Calculated properties

Q: What does DFT (r2SCAN) give for monoclinic copper monotelluride (CuTe) in C2/m?
A: The mean atoms-in-molecules (AIM) basin volume for Cu is 14.3 Å^3 and the mean atoms-in-molecules (AIM) basin volume for Te is 32.4 Å^3.

Task: estimate the r2SCAN+rVV10 result for Fr2NpS3 in C2/c.
Answer: net magnetization 0.16 T

Q: What does DFT (r2SCAN) give for orthorhombic Ba2GeSn3 in Pmm2?
A: The orbital-resolved DOS at E_F for Ba 5d (eV⁻¹ per Ba atom) is 0.37, the orbital-resolved DOS at E_F for Sn 5s (eV⁻¹ per Sn atom) is 0.089, the orbital-resolved DOS at E_F for Sn 5p (eV⁻¹ per Sn atom) is 0.35, the orbital-resolved DOS at E_F for Ge 4s (eV⁻¹ per Ge atom) is 0.10 and the orbital-resolved DOS at E_F for Ge 4p (eV⁻¹ per Ge atom) is 0.35.

Task: estimate the DFT (r2SCAN) result for ScZr3Mn8 in Cm.
Answer: B_0 74 GPa

Task: estimate the r2SCAN+rVV10 result for monoclinic RbCdI3·H2O in Cc.
Answer: number of 1s electrons per hydrogen atom in filled states 0.4, occupied H 1s band center relative to the valence band maximum -7.39 eV, number of 5p electrons per iodine atom in filled states 5.6 and occupied I 5p band center relative to the valence band maximum -1.04 eV

Q: What does r2SCAN+U+rVV10 shifted to the HSE06 gap give for monoclinic Cl4CoKTl in P21/m?
A: The direct absorption onset at α = 1 μm⁻¹ is 4.33 eV, the theoretical absorption threshold measured from the band-gap energy is 0.06 eV, the direct absorption onset at α = 10 μm⁻¹ is 5.43 eV, the coefficient of direct absorption for 589 nm light is 0.00 per μm and the theoretical maximum power conversion efficiency of a 0.5 μm thick solar cell from direct absorption is 0.0 %.

Task: estimate the GW (G0W0 from r2SCAN) result for tetragonal CdMgSe2 in P-4m2.
Answer: theoretical band gap 3.08 eV

Task: estimate the r2SCAN+rVV10 result for CsTlAgCl4 in Cmcm.
Answer: NN Ag–Cl separation 2.51 Å, NN Tl–Cl separation 3.23 Å and NN Cs–Cl separation 3.28 Å

Q: What does r2SCAN+rVV10 shifted to the HSE06 gap give for hexagonal BaSb in P-62m?
A: The long-wavelength limit of the optical refractive index n_∞ is 2.91, the electronic contribution to the dielectric constant is 8.47, the refractive index at 589 nm is 3.88, the double refraction at long wavelengths is 0.812, the birefringence at a wavelength of 589 nm is 2.450 and the direct absorption onset at α = 1 μm⁻¹ is 1.60 eV.

Task: estimate the r2SCAN shifted to the HSE06 gap result for Tb2Te4O11 in C2/c (remark: 4f levels left out).
Answer: direct absorption onset at α = 1 μm⁻¹ 4.76 eV, theoretical absorption threshold measured from the band-gap energy 0.13 eV, direct absorption onset at α = 10 μm⁻¹ 4.87 eV, coefficient of direct absorption for 589 nm light 0.00 per μm and theoretical maximum power conversion efficiency of a 0.5 μm thick solar cell from direct absorption 0.0 %

Q: What does DFT (r2SCAN) give for hexagonal Ga2Mg3Y3Zn in P-62m?
A: The electric field gradient V_zz at Y is -5.60 ×10²¹ V/m², the Y quadrupolar asymmetry parameter η_Q is 0.96, the electric field gradient V_zz at Mg is 0.12 ×10²¹ V/m², the Mg quadrupolar asymmetry parameter η_Q is 0.87, the magnitude of the Mg quadrupole coupling constant is 0.600 MHz and the highest nuclear quadrupole resonance frequency of magnesium is 0.162 MHz.

Task: estimate the DFT (r2SCAN) result for monoclinic CuIrLa4 in P21/m.
Answer: orbital-resolved DOS at E_F for La 5d (eV⁻¹ per La atom) 1.25, orbital-resolved DOS at E_F for La 4f (eV⁻¹ per La atom) 0.11, orbital-resolved DOS at E_F for Ir 5d (eV⁻¹ per Ir atom) 0.30 and orbital-resolved DOS at E_F for Cu 3d (eV⁻¹ per Cu atom) 0.089